Simulation summary

| Compound | Case | Theory | Remark | Result |
|---|---|---|---|---|
| substrate-free ZrO2 film with a thickness of 6 cation layers, cut parallel to the (001) plane of the polar Pca21 crystal | polar axis along c, 1×2 supercell (53 Å²) with 2 OH⁻ adsorbed on the positive surface and 2 H⁺ on the negative surface, 2 Sm substituting for Zr and 1 oxygen vacancy, dopants in the outermost cation layer of the positive polar surface | r²SCAN on r²SCAN+rVV10 geometries | not checked against measurements; includes a lasting rearrangement of the host; sensitive to the arrangement of H | change in E_vac(positive polar face) − E_vac(negative polar face) due to doping -0.21 eV |
| substrate-free Hf0.5Zr0.5O2 film with a thickness of 6 cation layers, cut parallel to the (001) plane of the polar Pca21 crystal | polar axis ∥ c, Hf–Zr alternating planes, 1×2 cell, 2(OH⁻ on +P face + H⁺ on −P face), 2 Nd on Hf and 1 V_O per 53 Å² cell, dopants away from both surfaces in the middle layers | r²SCAN+rVV10 | not checked against measurements; the doped film is only metastable; includes a rearrangement of a face; sensitive to the arrangement of H; its sign can depend on which middle layer the dopants took | change in E_vac(positive polar face) − E_vac(negative polar face) due to doping -1.16 eV |
| a free-standing (-111) film of 6 cation layers cut from monoclinic (P21/c) HfO2 | with 2 H2O taken up on each face, doped with 2 La for Hf and 1 O vacancy per 44 Å² cell, dopants in the second cation layer | r²SCAN+rVV10 | not checked against measurements; sensitive to the arrangement of H | ΔE_vac(doped) − ΔE_vac(undoped) with ΔE_vac taken as dopant-side face minus far face -0.33 eV |
| substrate-free HfO2 film with a thickness of 6 cation layers, cut parallel to the (001) plane of the polar Pca21 crystal | polar along c, 1×2 in-plane supercell, 2 ion pairs adsorbed (OH⁻ on the positive side, H⁺ on the negative side), 2 substitutional lutetium on hafnium sites and 1 oxygen vacancy per 52 Å² supercell, dopants in the cation plane nearest the negative polar surface | r²SCAN+rVV10 | not checked against measurements; sensitive to the arrangement of H | change in E_vac(positive polar face) − E_vac(negative polar face) due to doping -0.94 eV |
| substrate-free ZrO2 film with a thickness of 6 cation layers, cut parallel to the (001) plane of the polar Pca21 crystal | polar axis c, 1×2 cell, with 2 × (OH⁻ added on the positive face and H⁺ added on the negative face), doped with 1 Y for Zr and 1 interstitial H per 53 Å² cell, dopants in the middle layers | LDA on r²SCAN+rVV10 geometries | not checked against measurements; sensitive to the arrangement of H; its sign can depend on which middle layer the dopants took | change in E_vac(positive polar face) − E_vac(negative polar face) due to doping -0.06 eV |
| substrate-free HfO2 film with a thickness of 6 cation layers, cut parallel to the (111) plane of the polar Pca21 crystal | polar axis c, 1 OH⁻ on the positive face and 1 H⁺ on the negative face, with 2 Al for Hf and 1 O vacancy per 45 Å² cell, dopants in the outermost cation layer at the negative face | PBEsol on r²SCAN+rVV10 geometries | not checked against measurements; includes a lasting rearrangement of the host; sensitive to the arrangement of H | change in E_vac(positive polar face) − E_vac(negative polar face) due to doping -0.91 eV |
| isolated ZnO(0001) slab of 7 cation planes built from the P6_3mc wurtzite phase | 2×2 slab, 2 OH⁻ on the positive face and 2 H⁺ on the negative face, 1 Be on the Zn sublattice per 36 Å² cell, in the outermost cation layer next to the H⁺-covered face | r²SCAN+rVV10 | not checked against measurements; sensitive to the arrangement of H | change in E_vac(positive polar face) − E_vac(negative polar face) due to doping 0.06 eV |
| substrate-free ZrO2 film with a thickness of 6 cation layers, cut parallel to the (111) plane of the polar Pca21 crystal | polar axis c, 1 OH⁻ on the positive face and 1 H⁺ on the negative face, with 2 Gd for Zr and 1 O vacancy per 46 Å² cell, dopants in the outermost cation layer at the negative face | r²SCAN on r²SCAN+rVV10 geometries | not checked against measurements; includes a lasting rearrangement of the host; sensitive to the arrangement of H | change in E_vac(positive polar face) − E_vac(negative polar face) due to doping 0.73 eV |
| substrate-free Hf0.5Zr0.5O2 film with a thickness of 6 cation layers, cut parallel to the (001) plane of the polar Pca21 crystal | polar axis c, Hf and Zr in alternate planes, 1×2 cell, with 2 × (OH⁻ added on the positive face and H⁺ added on the negative face), doped with 1 Y for Hf and 1 interstitial H per 53 Å² cell, dopants in the middle layers | PBEsol on r²SCAN+rVV10 geometries | not checked against measurements; sensitive to the arrangement of H; its sign can depend on which middle layer the dopants took | change in E_vac(positive polar face) − E_vac(negative polar face) due to doping 0.19 eV |